First-principles data

According to HSE, H_i near the SiO₂/4H-SiC(11-20) interface (site in a-SiO₂ at 1.8 Å from interface no. 1, coordinated by 1 O in the +1 state and by 1 O in the -1 state) (remark: one site in one model; its rebonding leaves an atom further out short of a bond; the defect moves or rebonds away from this site; the H stays a proton, with its electrons on the stack's own atoms; its depth differs with its charge; this method missed its lab check) has a Fermi level above the 4H-SiC VBM at which charge states +1 and -1 have equal formation energy of 1.86 eV, an E_CBM − ε(+1/-1) in 4H-SiC of 1.28 eV, a Fermi level above the amorphous SiO₂ VBM at which charge states +1 and -1 have equal formation energy of 4.22 eV and a trap depth below the conduction band of amorphous SiO₂, +1/-1 transition of 3.25 eV.
According to TASK, C_i near the Al₂O₃/4H-SiC(0001) interface (3.1 Å deep in amorphous Al₂O₃, counted from interface 1 (Si face (0001) of 4H-SiC), coordinated by 1 Al and 2 O at charge +2, by 4 Al at charge -4) (remark: one site in one model; includes a wider rearrangement of the stack; the defect moves or rebonds away from this site; not converged with the cell's size; its depth differs with its charge; the same calculation in HSE06 missed its lab check) has a Fermi level above the 4H-SiC VBM at which charge states -3 and -4 have equal formation energy of 2.10 eV.